Calculated properties

Ga2Pd2HfLa (P-3m1) was studied in MACE-MPA-0 (machine-learned potential), where its polycrystalline shear modulus in the Voigt-Reuss-Hill approximation equals 35.37 GPa, its Hill-averaged Young's modulus equals 93.24 GPa, its elastic modulus C11 equals 176.0 GPa, its elastic modulus C12 equals 88.84 GPa, its elastic modulus C13 equals 49.87 GPa and its elastic modulus C33 equals 95.71 GPa.
Ta2ZnC (R3m) was studied in PET-OMat-S (machine-learned potential), where its polycrystalline shear modulus in the Voigt-Reuss-Hill approximation equals 91.91 GPa, its Hill-averaged Young's modulus equals 231.7 GPa, its elastic modulus C11 equals 318.4 GPa, its elastic modulus C12 equals 121.3 GPa, its elastic modulus C13 equals 87.96 GPa and its elastic modulus C33 equals 241.1 GPa.
Sn2PdBa (R-3m) was studied in MACE-MPA-0 (machine-learned potential), where its polycrystalline shear modulus in the Voigt-Reuss-Hill approximation equals 19.16 GPa, its Hill-averaged Young's modulus equals 49.66 GPa, its elastic modulus C11 equals 86.44 GPa, its elastic modulus C12 equals 28.18 GPa, its elastic modulus C13 equals 24.62 GPa and its elastic modulus C33 equals 50.82 GPa.
SrLaYAg (P4mm) was studied in PET-OMat-S (machine-learned potential), where its polycrystalline shear modulus in the Voigt-Reuss-Hill approximation equals 12.70 GPa, its Hill-averaged Young's modulus equals 32.58 GPa, its elastic modulus C11 equals 43.58 GPa, its elastic modulus C12 equals 9.96 GPa, its elastic modulus C13 equals 21.84 GPa and its elastic modulus C33 equals 30.97 GPa.
Within PET-MAD-S 1.6 (machine-learned potential), Al2Mo3Nb3C4 (P3m1) is found to have a polycrystalline shear modulus in the Voigt-Reuss-Hill approximation of 118.1 GPa, a Hill-averaged Young's modulus of 294.0 GPa, an elastic modulus C11 of 323.9 GPa, an elastic modulus C12 of 106.8 GPa, an elastic modulus C13 of 133.7 GPa and an elastic modulus C33 of 333.8 GPa.
Within PET-OMat-S (machine-learned potential), In4BAs3Sb2 (Cm) is found to have a polycrystalline shear modulus in the Voigt-Reuss-Hill approximation of 26.67 GPa, a Hill-averaged Young's modulus of 68.00 GPa, a polycrystalline Poisson's ratio ν (Hill average) of 0.275, an empirical Vickers hardness estimate of 4.026 GPa, a polycrystalline longitudinal elastic wave velocity vl of 3.947 km/s and an isotropic aggregate VS of 2.199 km/s.
Within PET-OMat-S (machine-learned potential), IrCoW (Imm2) is found to have a polycrystalline shear modulus in the Voigt-Reuss-Hill approximation of 121.7 GPa, a Hill-averaged Young's modulus of 318.4 GPa, a polycrystalline Poisson's ratio ν (Hill average) of 0.309, a polycrystalline longitudinal elastic wave velocity vl of 5.014 km/s, an isotropic aggregate VS of 2.638 km/s and a ΘD (elastic) of 366.4 K.
Ba2Au (Amm2) was studied in PET-OMat-S (machine-learned potential), where its polycrystalline shear modulus in the Voigt-Reuss-Hill approximation equals 8.87 GPa, its Hill-averaged Young's modulus equals 22.82 GPa, its polycrystalline Poisson's ratio ν (Hill average) equals 0.287, its polycrystalline longitudinal elastic wave velocity vl equals 2.279 km/s, its isotropic aggregate VS equals 1.246 km/s and its ΘD (elastic) equals 115.7 K.
Within GGA-PBEsol, Ru2PbO6 (P-31m) is found to have a polycrystalline shear modulus in the Voigt-Reuss-Hill approximation of 43.09 GPa, a Hill-averaged Young's modulus of 112.4 GPa, an elastic modulus C11 of 224.2 GPa, an elastic modulus C12 of 126.7 GPa, an elastic modulus C13 of 60.32 GPa and an elastic modulus C33 of 81.44 GPa.
Within PET-OMat-S (machine-learned potential), Nb2HfSi2C5 (R3m) is found to have a polycrystalline shear modulus in the Voigt-Reuss-Hill approximation of 50.62 GPa, a Hill-averaged Young's modulus of 138.7 GPa, an elastic modulus C11 of 289.3 GPa, an elastic modulus C12 of 109.7 GPa, an elastic modulus C13 of 118.4 GPa and an elastic modulus C33 of 324.3 GPa.
Ca2BaNa3P2Sb (Amm2) was studied in MACE-MPA-0 (machine-learned potential), where its polycrystalline shear modulus in the Voigt-Reuss-Hill approximation equals 24.24 GPa, its Hill-averaged Young's modulus equals 60.20 GPa, its highest zone-center phonon frequency of the computed cell equals 233.8 cm^-1, its energy relative to the composition-weighted average of Na3Ba3P2Sb and Na3Ca3P2Sb in their P-62m forms equals 7.094 meV/atom, its polycrystalline Poisson's ratio ν (Hill average) equals 0.242 and its polycrystalline longitudinal elastic wave velocity vl equals 4.686 km/s.
Within PET-MAD-S 1.6 (machine-learned potential), Cd2GeSiAs4 (I-4) is found to have a polycrystalline shear modulus in the Voigt-Reuss-Hill approximation of 31.36 GPa, a Hill-averaged Young's modulus of 80.55 GPa, an elastic modulus C11 of 94.65 GPa, an elastic modulus C12 of 48.71 GPa, an elastic modulus C13 of 48.78 GPa and an elastic modulus C33 of 80.21 GPa.
Within PET-OMat-S (machine-learned potential), Ni10SnSi (C2/m) is found to have a polycrystalline shear modulus in the Voigt-Reuss-Hill approximation of 66.66 GPa, a Hill-averaged Young's modulus of 179.0 GPa, a highest zone-center phonon frequency of the computed cell of 308.1 cm^-1, an energy relative to the composition-weighted average of Ni5Sn and Ni5Si in their Cmmm forms of 22.39 meV/atom, a polycrystalline Poisson's ratio ν (Hill average) of 0.343 and a polycrystalline longitudinal elastic wave velocity vl of 5.606 km/s.
Within GGA-PBEsol, Li6PO5I (F-43m) is found to have a polycrystalline shear modulus in the Voigt-Reuss-Hill approximation of 36.46 GPa, a Hill-averaged Young's modulus of 90.82 GPa, an elastic modulus C11 of 104.6 GPa, an elastic modulus C12 of 36.92 GPa and an elastic modulus C44 of 38.32 GPa.
Be3Mg3Se4Te2 (P3m1) was studied in PET-MAD-S 1.6 (machine-learned potential), where its polycrystalline shear modulus in the Voigt-Reuss-Hill approximation equals 24.32 GPa, its Hill-averaged Young's modulus equals 62.70 GPa, its elastic modulus C11 equals 81.95 GPa, its elastic modulus C12 equals 30.34 GPa, its elastic modulus C13 equals 27.81 GPa and its elastic modulus C33 equals 113.5 GPa.
Within SevenNet-l3i5 (machine-learned potential), Sr2SiO4 (I4/mmm) is found to have a polycrystalline shear modulus in the Voigt-Reuss-Hill approximation of 71.50 GPa, a Hill-averaged Young's modulus of 181.3 GPa, an elastic modulus C11 of 190.9 GPa, an elastic modulus C12 of 89.66 GPa, an elastic modulus C13 of 95.24 GPa and an elastic modulus C33 of 238.2 GPa.
Within PET-OMat-S (machine-learned potential), AgYTe2 (P2_12_12_1) is found to have a polycrystalline shear modulus in the Voigt-Reuss-Hill approximation of 16.16 GPa, a Hill-averaged Young's modulus of 42.46 GPa, a polycrystalline Poisson's ratio ν (Hill average) of 0.314, a polycrystalline longitudinal elastic wave velocity vl of 3.089 km/s, an isotropic aggregate VS of 1.609 km/s and a ΘD (elastic) of 172.4 K.
In2SMoO8 (Cmmm) was studied in MACE-MPA-0 (machine-learned potential), where its polycrystalline shear modulus in the Voigt-Reuss-Hill approximation equals 83.53 GPa, its Hill-averaged Young's modulus equals 215.5 GPa, its polycrystalline Poisson's ratio ν (Hill average) equals 0.290, its polycrystalline longitudinal elastic wave velocity vl equals 6.950 km/s, its isotropic aggregate VS equals 3.781 km/s and its ΘD (elastic) equals 556.3 K.
Al2ZrSi (I4/mmm) was studied in SevenNet-l3i5 (machine-learned potential), where its polycrystalline shear modulus in the Voigt-Reuss-Hill approximation equals 26.92 GPa, its Hill-averaged Young's modulus equals 74.48 GPa, its elastic modulus C11 equals 161.4 GPa, its elastic modulus C12 equals 157.6 GPa, its elastic modulus C13 equals 42.21 GPa and its elastic modulus C33 equals 172.3 GPa.
Within PET-OMat-S (machine-learned potential), SrBe2P2 (P-3m1) is found to have a polycrystalline shear modulus in the Voigt-Reuss-Hill approximation of 54.76 GPa, a Hill-averaged Young's modulus of 131.2 GPa, an elastic modulus C11 of 152.3 GPa, an elastic modulus C12 of 23.47 GPa, an elastic modulus C13 of 36.42 GPa and an elastic modulus C33 of 154.9 GPa.
Within PET-OMat-S (machine-learned potential), Ta3Ag2Au (C2/m) is found to have a polycrystalline shear modulus in the Voigt-Reuss-Hill approximation of 55.21 GPa, a Hill-averaged Young's modulus of 149.1 GPa, a highest zone-center phonon frequency of the computed cell of 165.1 cm^-1, an energy relative to the composition-weighted average of TaAu and TaAg in their P4/mmm forms of -10.07 meV/atom, a polycrystalline Poisson's ratio ν (Hill average) of 0.351 and a polycrystalline longitudinal elastic wave velocity vl of 3.996 km/s.
Mo2HfSiC4 (P3m1) was studied in SevenNet-l3i5 (machine-learned potential) (remark: doubtful: it relaxed to a cell whose proportions differ from the given one's by over 8%), where its polycrystalline shear modulus in the Voigt-Reuss-Hill approximation equals 47.44 GPa, its Hill-averaged Young's modulus equals 131.3 GPa, its elastic modulus C11 equals 293.4 GPa, its elastic modulus C12 equals 231.1 GPa, its elastic modulus C13 equals 94.08 GPa and its elastic modulus C33 equals 291.8 GPa.
ScLu2TaO7 (Cmcm) was studied in SevenNet-l3i5 (machine-learned potential), where its polycrystalline shear modulus in the Voigt-Reuss-Hill approximation equals 83.56 GPa, its Hill-averaged Young's modulus equals 215.5 GPa, its highest zone-center phonon frequency of the computed cell equals 892.8 cm^-1, its polycrystalline Poisson's ratio ν (Hill average) equals 0.290, its polycrystalline longitudinal elastic wave velocity vl equals 5.823 km/s and its isotropic aggregate VS equals 3.169 km/s.
TiAgScS4 (Imma) was studied in PET-OMAD-S (machine-learned potential), where its polycrystalline shear modulus in the Voigt-Reuss-Hill approximation equals 24.71 GPa, its Hill-averaged Young's modulus equals 67.30 GPa, its polycrystalline Poisson's ratio ν (Hill average) equals 0.362, its polycrystalline longitudinal elastic wave velocity vl equals 5.388 km/s, its isotropic aggregate VS equals 2.509 km/s and its ΘD (elastic) equals 310.5 K.